DFT results

Formula	Space group	System	Method	Remark	Result
Hf4Zn2Ga5	P2/m	-	SevenNet-l3i5 (machine-learned potential)	-	wavenumber of the lowest-lying optical phonon at the Brillouin zone centre (negative if imaginary) 57.84 cm^-1
Ce2TiO6	P-3m1	-	MACE-MPA-0 (machine-learned potential)	-	wavenumber of the lowest-lying optical phonon at the Brillouin zone centre (negative if imaginary) -166.0 cm^-1
AgIn$_5$	No. 123	-	PET-OMAD-S (machine-learned potential)	-	wavenumber of the lowest-lying optical phonon at the Brillouin zone centre (negative if imaginary) 17.31 cm^-1
MnIrCoSn	No. 216	-	HSE12s	-	wavenumber of the lowest-lying optical phonon at the Brillouin zone centre (negative if imaginary) 148.7 cm^-1
Fe$_3$As	No. 194	-	MACE-MPA-0 (machine-learned potential)	-	wavenumber of the lowest-lying optical phonon at the Brillouin zone centre (negative if imaginary) 31.02 cm^-1
LaBiO$_3$	No. 12	-	DFT (PBEsol)	-	wavenumber of the lowest-lying optical phonon at the Brillouin zone centre (negative if imaginary) -96.54 cm^-1
RuCo4Cu3	Pmmm	-	MACE-MPA-0 (machine-learned potential)	-	wavenumber of the lowest-lying optical phonon at the Brillouin zone centre (negative if imaginary) 110.2 cm^-1
PdCoNi2Ge2	P-6m2	-	PET-OMat-S (machine-learned potential)	-	wavenumber of the lowest-lying optical phonon at the Brillouin zone centre (negative if imaginary) -26.71 cm^-1
CdI2-type hafnium ditelluride	-	-	optB88-vdW	-	wavenumber of the lowest-lying optical phonon at the Brillouin zone centre (negative if imaginary) 93.77 cm^-1
V$_2$MoNi	No. 123	-	DFT (PBEsol)	-	wavenumber of the lowest-lying optical phonon at the Brillouin zone centre (negative if imaginary) 90.51 cm^-1
In$_3$NbO$_7$	No. 20	-	MACE-MPA-0 (machine-learned potential)	-	wavenumber of the lowest-lying optical phonon at the Brillouin zone centre (negative if imaginary) -89.61 cm^-1
MgFeIrSn	No. 216	-	MACE-MPA-0 (machine-learned potential)	-	wavenumber of the lowest-lying optical phonon at the Brillouin zone centre (negative if imaginary) 117.4 cm^-1
gamma-zirconium monohydride	-	under biaxial strain of +0.8% in the (001) plane	DFT-LDA	-	wavenumber of the lowest-lying optical phonon at the Brillouin zone centre (negative if imaginary) 143.6 cm^-1
CsMg$_4$PAs$_2$	No. 123	-	DFT (PBEsol)	-	wavenumber of the lowest-lying optical phonon at the Brillouin zone centre (negative if imaginary) 40.53 cm^-1
Rh$_4$Cu$_2$In$_2$BC	No. 139	-	PET-OMat-S (machine-learned potential)	-	wavenumber of the lowest-lying optical phonon at the Brillouin zone centre (negative if imaginary) 49.64 cm^-1
CO$_2$ (carbon dioxide)	No. 62	at p = 1 GPa	rVV10	-	wavenumber of the lowest-lying optical phonon at the Brillouin zone centre (negative if imaginary) 52.64 cm^-1
Ni$_7$Pb	No. 225	-	PET-OMat-S (machine-learned potential)	-	wavenumber of the lowest-lying optical phonon at the Brillouin zone centre (negative if imaginary) 81.23 cm^-1
Sn3Zn3SeTe5	P2/m	-	PET-OMAD-S (machine-learned potential)	-	wavenumber of the lowest-lying optical phonon at the Brillouin zone centre (negative if imaginary) -59.12 cm^-1
Ti$_2$TaNbCo$_2$Al$_{10}$	No. 139	-	DFT (PBEsol)	-	wavenumber of the lowest-lying optical phonon at the Brillouin zone centre (negative if imaginary) 60.77 cm^-1
Ti4Rh4Bi3As	P-43m	-	PET-OMAD-S (machine-learned potential)	-	wavenumber of the lowest-lying optical phonon at the Brillouin zone centre (negative if imaginary) 74.35 cm^-1
MnAu5Ag2	I4/mmm	-	SevenNet-0 (machine-learned potential)	-	wavenumber of the lowest-lying optical phonon at the Brillouin zone centre (negative if imaginary) 33.86 cm^-1
W$_2$Ta$_3$Ni	No. 123	-	PET-OMat-S (machine-learned potential)	-	wavenumber of the lowest-lying optical phonon at the Brillouin zone centre (negative if imaginary) 63.57 cm^-1
MgPbSeTe	Pmm2	-	DFT (PBEsol)	-	wavenumber of the lowest-lying optical phonon at the Brillouin zone centre (negative if imaginary) 47.03 cm^-1
C$_{10}$H$_{10}$Cl$_2$HgN$_6$O$_2$	No. 2	at p = 1.5 GPa	r2SCAN+D3(BJ)	-	wavenumber of the lowest-lying optical phonon at the Brillouin zone centre (negative if imaginary) 24.27 cm^-1
C7H10O5	P21	-	HSE06+D3(BJ)	-	wavenumber of the lowest-lying optical phonon at the Brillouin zone centre (negative if imaginary) 41.13 cm^-1
In$_7$PAs$_4$Sb$_2$	No. 160	-	BEEF-vdW	-	wavenumber of the lowest-lying optical phonon at the Brillouin zone centre (negative if imaginary) 20.33 cm^-1
SrNbB$_4$	No. 191	-	PET-OMat-S (machine-learned potential)	-	wavenumber of the lowest-lying optical phonon at the Brillouin zone centre (negative if imaginary) 151.8 cm^-1
RbYbSe$_2$	No. 194	-	DFT (PBEsol)	-	wavenumber of the lowest-lying optical phonon at the Brillouin zone centre (negative if imaginary) 31.58 cm^-1; ⟨ε$_∞$⟩ 5.693; n$_∞$ (orientational average) 2.386; optical birefringence (extraordinary minus ordinary) -0.282
Hf6Bi2As	P-62m	-	DFT (PBEsol)	-	wavenumber of the lowest-lying optical phonon at the Brillouin zone centre (negative if imaginary) 51.39 cm^-1
gamma-TiAl	P4/mmm	-	DFT (PBEsol)	-	wavenumber of the lowest-lying optical phonon at the Brillouin zone centre (negative if imaginary) 271.8 cm^-1
MnIrO4	P21	-	r2SCAN+D3(BJ)	doubtful	wavenumber of the lowest-lying optical phonon at the Brillouin zone centre (negative if imaginary) 29.85 cm^-1
PdNiSn	No. 129	-	SevenNet-l3i5 (machine-learned potential)	-	wavenumber of the lowest-lying optical phonon at the Brillouin zone centre (negative if imaginary) 59.62 cm^-1